Calculated properties

| crystal | space group | case | theory | near-Fermi-level density of states (DOS, window half-width ≈ 0.2 eV) [states/eV per atom] | highest spin moment of any atom [μB] |
|---|---|---|---|---|---|
| CoGeRuSi | P2<sub>1</sub> | (100) slab, 9.2 Å thin film | LDA | 0.537 | 0.000 |